DFT results

compound & symmetry & case & method & basal-plane electron mobility (tetragonal, trigonal or hexagonal crystal) [cm² V⁻¹ s⁻¹] & weighted electron mobility μ(m*_DOS/m_e)^(3/2) [cm² V⁻¹ s⁻¹] & electron momentum relaxation time [fs] & thermopower magnitude at an electron density of 10¹⁸ cm⁻³ from the same model [μV/K] & m*_DOS (electrons, HSE06 bands) [m0] \\
\hline
ZnGa₂SiAs₄ & I-42m & carriers: electrons & PBEsol, with HSE06's band energies & 2300 & 410 & 220 & 310 & 0.31 \\